Simulation summary

ωB97M-V//r²SCAN+rVV10 run on clean Sb-terminated Si(001)-(2×1), neutral Pb atom on Si's site, in-plane supercell area 2.36 nm² (remark: r2SCAN+rVV10 missed its lab check) finished: segregation energy from the ninth atomic layer to the second atomic layer (negative if favourable) = -0.40 eV, segregation energy from the ninth atomic layer to the third atomic layer (between the dimer rows) (negative if favourable) = -0.38 eV, segregation energy from the ninth atomic layer to the fourth atomic layer (between the dimer rows) (negative if favourable) = -0.27 eV, segregation energy from the ninth atomic layer to the fourth atomic layer (under a dimer row) (negative if favourable) = 0.15 eV, segregation energy from the ninth atomic layer to the sixth atomic layer (negative if favourable) = -0.02 eV
RPBE//r²SCAN+rVV10 run on clean (001) surface of silicon with 2×1 periodicity, neutral Te atom on Si's site, in-plane supercell area 2.36 nm² (remark: r2SCAN+rVV10 missed its lab check; a structure isn't fully relaxed; may include the trapping of the dopant's carrier) finished: segregation energy from the ninth atomic layer to the second atomic layer (negative if favourable) = -1.23 eV, segregation energy from the ninth atomic layer to the sixth atomic layer (negative if favourable) = -0.26 eV
HSE06-D3(BJ)//r²SCAN+rVV10 run on chlorine-passivated germanium (001) surface with 2×1 periodicity, neutral Se atom on Ge's site, in-plane supercell area 1.28 nm² (remark: r2SCAN+rVV10 missed its lab check) finished: segregation energy from the ninth atomic layer to the second atomic layer (negative if favourable) = -0.47 eV, segregation energy from the ninth atomic layer to the third atomic layer (between the dimer rows) (negative if favourable) = -0.23 eV, segregation energy from the ninth atomic layer to the fourth atomic layer (between the dimer rows) (negative if favourable) = -0.11 eV, segregation energy from the ninth atomic layer to the fourth atomic layer (under a dimer row) (negative if favourable) = -0.02 eV, segregation energy from the ninth atomic layer to the sixth atomic layer (negative if favourable) = -0.01 eV, segregation energy from the ninth atomic layer to the top atomic layer, with that site's Cl gone to the gas as ½ Cl2 (negative if favourable) = 0.11 eV